DFT results

According to r²SCAN+rVV10, Ga-doped m-Hf0.5Zr0.5O2 (P21/c), 6.25 cat% Ga, with 1.56% compensating O vacancies (Hf15Zr15Ga2O63 SQS supercell, one configuration, matched to the polar phase's (001) plane at +2% biaxial strain, own lowest-energy orientation) has a mean net Bader charge of Ga of 2.00 e, a mean net Bader charge of Hf of 2.72 e, a mean net Bader charge of Zr of 2.68 e and a mean net Bader charge of O of -1.35 e.
According to rev-vdW-DF2//r²SCAN+rVV10, the reaction O-H* + Hf(MeCp)2Me(OMe) → O-Hf(MeCp)2Me* + MeOH (Hf(MeCp)2Me(OMe) = methoxo(methyl)bis(methylcyclopentadienyl)hafnium) at a full inhibitor layer of (dimethylamino)trimethylsilane (bound by SiMe3(NMe2) + H* → SiC3H9* + C2H7N; 2.5 per nm²) on OH-terminated amorphous HfO2 (6.7 OH nm⁻²) (simulation cell cross-section 1.19 nm²) (remark: not checked against measurements; a surface atom is drawn up, over an unknown barrier; an unconfirmed saddle; one patch of a glass that a learned potential made) has an ETS relative to the separated reactants of 1.62 eV, a transition-state energy relative to the adsorbed state of 2.29 eV and a shift of the transition-state energy by the inhibitor, inhibited less uninhibited surface, each at its best site of 2.11 eV.
According to PBE0-D3(BJ), the gas-phase reaction GeMe3Et → GeHMe3 + C2H4 has a modulus of the imaginary harmonic frequency of the transition structure of 934 1/cm, a breaking C-H bond length in the transition state of 1.644 Å, a breaking Ge-C bond length in the transition state of 2.440 Å and a forming Ge-H bond length in the transition state of 1.756 Å.
At the r²SCAN+rVV10 level, a shorted capacitor of polar (Pca21) Hf0.5Zr0.5O2 (001) between W(110) electrodes (8 cation planes thick, ordered alloy, bcc W strained to fit the film, abrupt single-domain model, polarization counted from cubic fluorite, with 1 O added for each outermost cation at its top interface, polarized away from the top interface, at the interface that the polarization points toward) (remark: not checked against measurements) shows an interplanar distance from the film's interfacial cation layer to the nearest electrode plane of 2.57 Å, a buckling of the first electrode layer of 0.34 Å, a total Bader charge in the interface-side half of the electrode slab of 0.01 e/nm², a mean O Bader charge (outermost O sites of the film) of -1.26 e and a z(outermost O) − z(outermost cations) in the film (z pointing outward) of 0.92 Å.
According to r²SCAN, a free-standing 0.57 nm diameter [110] nanowire of TiN (Fm-3m) (8 atoms per repeat, as Ti4N4) (remark: not checked against measurements; magnetic here, unlike the bulk, perhaps spuriously) has an E − E_bulk per atom at 0 K of 1.143 eV per atom and an effective surface energy γ_eff at 0 K (excess energy per nominal area) of 2.74 J/m².
At the rev-vdW-DF2//r²SCAN+rVV10 level, the reaction RuO4 → RuO3* + O* at a full inhibitor layer of iodoethane (bound by EtI → C2H4* + I* + ½ H2; 2.5 per nm²) on clean (0001) facet of Ru (simulation cell cross-section 1.57 nm²) (remark: not checked against measurements; from a constrained structure, not a true saddle; the inhibitors move aside, over an unknown barrier) shows an ETS relative to the separated reactants of -3.37 eV and a shift of the transition-state energy by the inhibitor, inhibited less uninhibited surface, each at its best site of 1.16 eV.
According to DD-RSH-CAM, N on O's site in β-Ga2O3 (C2/m) (on the 4i site with 3 Ga neighbours at a mean 1.87 Å) (remark: this method missed its lab check on levels) has a photoluminescence linewidth at 300 K for recombination of a valence-band hole with the defect in charge state -1 of 0.68 eV.
At the HSE06 ΔSCF on r²SCAN geometries level, the As_N–V_N pair in alpha-GaN (charge +1, atom: As with 4 Ga at 2.26 to 2.29 Å, part of the defect) (remark: such values missed their lab check) shows an As 3d core-level binding energy shift relative to substitutional As on the Ga site in charge state +2 of -4.72 eV.